Simulation summary

slab model of the tetragonal Hf<sub>0.5</sub>Zr<sub>0.5</sub>O<sub>2</sub> (101) surface (P42/nmc, free-standing, 5 cation layers), indexed with a = 3.6 Å, b = 3.6 Å, c = 5.2 Å, alternating Hf/Zr layers, coverage of 6 H<sub>2</sub>O per 45 Å² surface cell on each side
functional: r²SCAN on r²SCAN+rVV10 geometries
remark: the same calculation in r2SCAN+rVV10 missed its lab check; the bare film is only metastable
energy of adsorption on the initially bare film, per H<sub>2</sub>O (negative when energetically favoured): -0.983 eV

m-ZrO<sub>2</sub> (001) slab in vacuum (P21/c, 2 cation layers), per face and per 27 Å² cell: 2 O exchanged, each for 2 F
functional: r²SCAN+rVV10
remark: not checked against measurements; the bare film is only metastable
energy of the exchange reaction between the bare film and HF, evolving H<sub>2</sub>O, per O replaced by 2 F (negative if exothermic): -2.533 eV
ionisation potential shift relative to the clean slab (measured from the bulk valence band maximum, averaged over the two faces): 2.49 eV